At the GGA-PBEsol level, spinel cobalt rhodium oxide ((001) in-plane biaxial strain of -1%) (remark: doubtful: the gap is so narrow that the bands may be inverted) shows an effective mass of electrons of 0.32 m_0.